According to transition-state theory on r²SCAN+rVV10 (no better than guessing on published processes), the initial uptake of pentakis(dimethylamido)tantalum with no inhibitor on bare Cu(111) vs. a-SiO2 (4.1 OH/nm²) (precursor at 10 Pa) (remark: this method missed its lab check on sticking probabilities; first steps on ideal surfaces, not a film's selectivity; one patch of a glass that a learned potential made; the slab has a lower form; this approach missed its lab check on selectivity; uptake on Cu(111) may be too high) has a decadic logarithm of the uptake rate ratio r(Cu(111))/r(SiO2) at 150 °C of 0.0, a decadic logarithm of the uptake rate ratio r(Cu(111))/r(SiO2) at 250 °C of 0.0 and a decadic logarithm of the uptake rate ratio r(Cu(111))/r(SiO2) at 350 °C of -0.2.